{"formula": "GaAs, doped with 10^17 cm⁻³ Mg and 10^15 cm⁻³ O, grown at 800 °C with anion share 0.25", "xc": "VASP (PBEsol)", "common logarithm of the number of holes per cubic centimeter": 17.04, "compensating charge density (log10 of the value in cm⁻³)": 14.08, "supersaturation in energy terms [eV]": 0.730}
{"formula": "cesium iridium boride CsIr2B2", "sg": "I4/mmm", "case": "(001) surface plane", "xc": "r²SCAN", "workfunction [eV]": 1.4}
{"formula": "C impurity in Al34Ga12In2N48", "xc": "HSE (32% exact exchange)", "energy relative to the unstrained binaries [meV per cation]": 31}
{"formula": "PbOF", "sg": "P2/c", "xc": "optB86b-vdW", "formation energy per atom [eV per atom]": -1.6}
{"formula": "HfPtGe", "sg": "Pnma", "xc": "r²SCAN", "density ρ [g/cm3]": 14.71, "formation energy with respect to competing phases [meV atom⁻¹]": 108, "atomisation energy per atom [eV per atom]": 6.27, "DOS at the Fermi level [per eV per atom]": 0.05}
{"formula": "sodium thallium fluoride NaTlF4", "sg": "I4_1/amd", "xc": "r²SCAN", "average volume per atom [Å³/atom]": 13}
{"formula": "barium vanadium oxide Ba2V2O7", "sg": "P-1", "case": "Ba-site La", "xc": "the study of a defect in HSE06 (on r²SCAN's structures)", "depth of the defect donor level from the conduction band edge (HSE06 hybrid functional) [eV]": 1.30, "defect acceptor charge transition level (CTL) relative to E_V from the HSE06 hybrid functional [eV]": 4.39, "deepest defect level from the nearest band edge (HSE06) [eV]": 1.30}
{"formula": "LaPd2B2C", "sg": "I4/mmm", "xc": "r²SCAN", "formation energy per atom [eV per atom]": -0.6}